First-principles data

Calculations on Li2RaSiS4 (No. 121) with DFT-r2SCAN yield an E_form of -1.55 eV per atom.